First-principles data

Crystal; Case; Method; Remark; Result
low-cristobalite SiO₂(101) (single-silanol coverage: 4.9 nm⁻²); "band of the Zn-O stretch of OH bonded to Zn (mixed with the Zn-O stretch of O bonded to Si and Zn; one mode per cell) at the reacting site before the step Zn-O-H* + HfCl4 → Zn-O-HfCl3* + HCl (earlier: ZnMe2 binds at O-H and loses Me as CH4, then H2O replaces the grafted group's Me with OH, releasing CH4), 1.6 nm² supercell"; rev-vdW-DF2; "not checked against measurements; less sure, as it couples to atoms that were held"; integrated IR absorption intensity per cell, polarised along the surface normal 1.4 km/mol
hydroxylated α-Al₂O₃(0001) with a bridging OH density of 15.3 nm⁻²; band of the Al-O stretch of OH bonded to two Al (one mode per cell) at the reacting site after the step O-SiMe3* + AlMe3 → O-AlMe2* + SiMe4 (earlier: SiMe3(NMe2) binds at O-H and loses NMe2 as HNMe2), 1.4 nm² supercell; r2SCAN+rVV10; "not checked against measurements; the product may have lower forms; less sure, as it couples to atoms that were held"; integrated IR absorption intensity per cell, polarised along the surface normal 24 km/mol
β-Si₃N₄(0001) functionalized with NH₂ at 6.0/nm² and NH at 6.0/nm²; band of the rock of NH2 bonded to Si (3 modes per cell) at the reacting site before the step N-H* + HfCp(NMe2)3 → N-Hf(C5H5)(NMe2)2* + HNMe2, 1.5 nm² supercell; r2SCAN+rVV10; not checked against measurements; integrated IR absorption intensity per cell, polarised along the surface normal 4.3 km/mol
amorphous InGaZnO₄ slab bearing 6.9 OH per square nanometer of surface; "band of the symmetric N-C stretch of CH2 bonded to C and N (mixed with the C-C stretch of CH3 bonded to C; rock of CH3 bonded to C; the higher in wavenumber of 2 such; one mode per cell) at the reacting site before the step O-SiH2(NEt2)* + H2O → O-SiH2(OH)* + HNEt2 (earlier: SiH2(NEt2)2 binds at O-H and loses NEt2 as HNEt2), 1.2 nm² supercell"; rev-vdW-DF2; "not checked against measurements; one small patch, and a learned potential made the glass"; integrated IR absorption intensity per cell, polarised along the surface normal 10 km/mol
pristine hexagonal La₂O₃(0001); band of the symmetric C-H stretch of CH3 bonded to Si (3 modes per cell) at the reacting site after the step SiMe3(NMe2) → SiMe3* + NMe2*, 1.2 nm² supercell; PBEsol; "not checked against measurements; the product may have lower forms; rough, from few k-points"; sum of the two in-plane components of the infrared intensity per cell 19 km/mol
otherwise H-terminated Si(110); band of the Si-H stretch of SiH3 bonded to Ge (one mode per cell) at the reacting site after the step Si2H6(g) → SiH3* + SiH3* (at two bonded surface atoms (bare Si and bare Ge)), 1.3 nm² supercell; r2SCAN+rVV10; "not checked against measurements; the product may have lower forms"; integrated IR absorption intensity per cell, polarised along the surface normal 0.0 km/mol
bare (0001)-oriented Ru; "band of the Ru-C stretch of CH bonded to two C, Pt and Ru (mixed with the skeletal bend at CH bonded to two C, Pt and Ru; 2 modes per cell) at the reacting site after the step Pt(MeCp)Me3 → C9H15Pt* + H* (Pt(MeCp)Me3 dissociates at a C-H bond of the ring's methyl), 1.0 nm² supercell"; r2SCAN+rVV10; "not checked against measurements; the product may have lower forms"; integrated IR absorption intensity per cell, polarised along the surface normal 20 km/mol
saturated AlN(101̄0) with one Al–NH₂ bond per topmost Al and one N–H bond per topmost N; band of the Al-N stretch of NH2 bonded to Al and Hf (2 modes per cell) at the reacting site after the step N-H* + N-Hf(NH2)3* → (N)2Hf(NH2)2* + NH3 (earlier: HfCl4 binds at N-H and loses Cl as HCl, then NH3 replaces the grafted group's Cl with NH2, releasing HCl (three times)), 0.9 nm² supercell; r2SCAN+rVV10; "not checked against measurements; the product may have lower forms"; integrated IR absorption intensity per cell, polarised along the surface normal 5.5 km/mol